DFT results

[r²SCAN] Nb2TiVO8 [Imm2], F substituting for O (site 1 of 4), 1 in 24: lattice constant a = 6.738 Å, lattice constant b = 6.654 Å, lattice constant c = 6.030 Å, mean distance from the doped site to its 3 nearest neighbours = 2.176 Å, change in volume per atom = 1.053 %
[HSE06] VPt2Ni [F222]: theoretical band gap = 0.00 eV
[r²SCAN] Y4Se3STe2 [C2] (remark: doubtful): hole mass (harmonic mean over directions) = 0.394 m_e
[HSE12s] Cu-Zn-Ga compound Cu9ZnGa2 [P4/mmm], neutral Zn on the Cu site (ZnCu) (site 1 of 4), 48-atom host supercell: density of states within about 0.4 eV of the Fermi level = 0.210 states/eV per atom
[GGA-PBEsol] ordered Si0.5Sn0.5 [P63mc], (11-20) facet, slab thickness 6.3 Å, H-passivated: ionization potential = 5.04 eV
[GGA-PBEsol] Mo3Si4 (molybdenum silicide) [I4/mmm], neutral Mo on the Si site (MoSi) (10-fold site), 35-atom host supercell: density of states within about 0.4 eV of the Fermi level = 0.334 states/eV per atom
[LAK] Fe5Si3 [P63/mcm]: density of states within about 0.4 eV of the Fermi level = 0.671 states/eV per atom, spin polarisation near the Fermi level = -61.41 %, largest spin moment on one atom = 2.428 μB [expt.: ordered moment 1.05 μB (Mn5Si3 type, for Fe, one of two inequivalent Fe sites)]
[HSE06] CoAl6Ge2 (cobalt aluminum germanide) [P31m]: density of states within about 0.4 eV of the Fermi level = 0.217 states/eV per atom